Computed values

Ge9Si (R3m), (0001) in-plane biaxial strain of +1.2% by GFN1-xTB (tight binding) → E(ε) − E(0) 2.883 meV atom⁻¹, half-trace of the in-plane stress tensor (compression negative) 1.563 GPa
HfSnS3Se (Cm), +1% biaxial strain in the (001) plane by rev-vdW-DF2 → E(ε) − E(0) 1.309 meV atom⁻¹, half-trace of the in-plane stress tensor (compression negative) 0.868 GPa
In3AsSb2 (I-4m2), (001) in-plane biaxial strain of +2.25% by DFT-r2SCAN → E(ε) − E(0) 6.362 meV atom⁻¹, half-trace of the in-plane stress tensor (compression negative) 1.362 GPa
W3MoO12 (P4/mmm), -2% strain applied along the [100] axis by DFT-PBEsol → E(ε) − E(0) 11.82 meV atom⁻¹, σ_uniaxial (tensile > 0) -13.80 GPa
PtNiSi2 (Pmn21), +1.6% biaxial strain in the (100) plane by MACE-MPA-0 (machine-learned potential) → E(ε) − E(0) 3.835 meV atom⁻¹, half-trace of the in-plane stress tensor (compression negative) 2.767 GPa
MgZn2O3 (Cm), -1.6% biaxial strain in the (001) plane by rigid-ion Morse (force field) → E(ε) − E(0) 3.364 meV atom⁻¹, half-trace of the in-plane stress tensor (compression negative) -2.959 GPa
Cd3HgSTe3 (Pm), +1% biaxial strain in (100), no Poisson relaxation by Stillinger-Weber (force field) → E(ε) − E(0) 2.126 meV atom⁻¹, half-trace of the in-plane stress tensor (compression negative) 1.065 GPa
HfSeTe, two-dimensional structure, +2% in-plane biaxial strain by PET-OMat-S (machine-learned potential) → E(ε) − E(0) 7.044 meV atom⁻¹, avg. in-plane σ2D (tension > 0) 1.278 N/m
SiGe3 (P3m1), (0001) in-plane biaxial strain of +1.5% by MACE-MPA-0 (machine-learned potential) → E(ε) − E(0) 5.242 meV atom⁻¹, half-trace of the in-plane stress tensor (compression negative) 2.401 GPa
SnS2, sheet, -0.8% uniaxial strain along a shortest lattice vector by DFT-PBE → E(ε) − E(0) 0.645 meV atom⁻¹, uniaxial membrane stress (negative in compression) -0.550 N/m
CdHgTe2 (Pmc21), +3.6% [100] uniaxial strain, lateral dimensions fixed by DFT-PBEsol → E(ε) − E(0) 7.587 meV atom⁻¹, σ_uniaxial (tensile > 0) 2.026 GPa
Cu4In3AlO8 (P2/m), +1% uniaxial strain along [001] by PET-OMAD-S (machine-learned potential) → E(ε) − E(0) 0.957 meV atom⁻¹, σ_uniaxial (tensile > 0) 2.449 GPa
Sc5In2N7 (Immm), -2.4% [100] uniaxial strain, lateral dimensions fixed by PET-OMAD-S (machine-learned potential) → E(ε) − E(0) 8.574 meV atom⁻¹, σ_uniaxial (tensile > 0) -10.22 GPa
In2GaAlSb4 (P-4m2), +3% [001] uniaxial strain, lateral dimensions fixed by MACE-MPA-0 (machine-learned potential) → E(ε) − E(0) 5.651 meV atom⁻¹, σ_uniaxial (tensile > 0) 1.816 GPa
Al3PAs2 (P3m1), -3% strain applied along the [11-20] axis by GFN1-xTB (tight binding) → E(ε) − E(0) 5.687 meV atom⁻¹, σ_uniaxial (tensile > 0) -2.901 GPa
InGa6AlN8 (P-42m), (001) in-plane biaxial strain of -2.4% by DFT-PBE → E(ε) − E(0) 11.34 meV atom⁻¹, half-trace of the in-plane stress tensor (compression negative) -6.013 GPa
D022 titanium trialuminide (I4/mmm), -2.4% strain applied along the [110] axis by EAM (force field) (remark: doubtful: it relaxed to a cell whose proportions differ from the given one's by over 8%) → E(ε) − E(0) 2.459 meV atom⁻¹, σ_uniaxial (tensile > 0) -2.038 GPa
InGaAl2O6 (R3), -3% strain applied along the [11-20] axis by SevenNet-0+D3(BJ) (machine-learned potential) → E(ε) − E(0) 7.453 meV atom⁻¹, σ_uniaxial (tensile > 0) -7.996 GPa
GeSi3 (R3m), +1.5% biaxial strain in the (0001) plane, other dimensions held by GFN1-xTB (tight binding) → E(ε) − E(0) 5.882 meV atom⁻¹, half-trace of the in-plane stress tensor (compression negative) 2.666 GPa
ZrGeSi (C2/c), -1.2% strain applied along the [001] axis by PET-OMat-S (machine-learned potential) → E(ε) − E(0) 1.831 meV atom⁻¹, σ_uniaxial (tensile > 0) -2.730 GPa
Cu3TaTe3Se (R3m), (10-10) in-plane biaxial strain of +2.4% by DFT-PBEsol → E(ε) − E(0) 5.049 meV atom⁻¹
alpha-LiFeO2-type lithium indium oxide, (001) in-plane biaxial strain of -2.4% by PET-MAD-S 1.6 (machine-learned potential) → E(ε) − E(0) 9.767 meV atom⁻¹, half-trace of the in-plane stress tensor (compression negative) -5.898 GPa
BaPbTi2O6 (Amm2), (001) in-plane biaxial strain of -1.5% by DFT-PBEsol → E(ε) − E(0) 6.607 meV atom⁻¹, half-trace of the in-plane stress tensor (compression negative) -5.433 GPa
Li4TiO4 (Cmcm), -1% uniaxial strain along [001] by DFT-PBE → E(ε) − E(0) 0.417 meV atom⁻¹, σ_uniaxial (tensile > 0) -1.274 GPa
MgCdF4 (Cmmm), +1% biaxial strain in (001), no Poisson relaxation by DFT-PBE → E(ε) − E(0) 1.722 meV atom⁻¹, half-trace of the in-plane stress tensor (compression negative) 1.919 GPa
TaNbO5 (Pm), +1% strain applied along the [100] axis by PET-MAD-S 1.6 (machine-learned potential) → E(ε) − E(0) 0.752 meV atom⁻¹, σ_uniaxial (tensile > 0) 1.722 GPa
Zn2STe (P-4m2), (110) in-plane biaxial strain of -2.25% by Stillinger-Weber (force field) → E(ε) − E(0) 7.964 meV atom⁻¹, half-trace of the in-plane stress tensor (compression negative) -2.385 GPa
WC-type niobium mononitride, (10-10) in-plane biaxial strain of +2.4% by DFT-PBEsol (remark: doubtful) → E(ε) − E(0) 26.36 meV atom⁻¹
silver tetrafluoroaurate (I4/mcm), (001) in-plane biaxial strain of -1% by PET-OMat-S+D3(BJ) (machine-learned potential) → E(ε) − E(0) 0.506 meV atom⁻¹, half-trace of the in-plane stress tensor (compression negative) -0.549 GPa
kyawthuite (BiSbO4) (C2/c), +3.6% shear strain between [010] and [001] by DFT-PBEsol → E(ε) − E(0) 4.937 meV atom⁻¹, τ 3.356 GPa
InTe (C2/m), -1.5% biaxial strain in the (001) plane by PBE+D3(BJ) → E(ε) − E(0) 2.459 meV atom⁻¹, half-trace of the in-plane stress tensor (compression negative) -0.852 GPa
V5B2Si T2 phase, (001) in-plane biaxial strain of -2% by PET-OMat-S (machine-learned potential) → E(ε) − E(0) 14.44 meV atom⁻¹, half-trace of the in-plane stress tensor (compression negative) -10.66 GPa